r²SCAN+rVV10 run on (-111)-oriented monoclinic ZrO2 after surface hydroxylation (4.5 × 10¹⁴ OH/cm² in bridging sites), surface Zr atom (bonded to 6 O, and to O of the adsorbate; 1.6 Å below the adsorbate-free surface's top heavy atom) beside intact adsorbed MeCHO, adsorbed at an areal density of 0.75/nm² (remark: a bond of the surface opens) finished: shortest bond length Zr-O = 2.09 Å, longest bond length Zr-O = 2.36 Å, bond length Zr-O (to the adsorbate) = 2.06 Å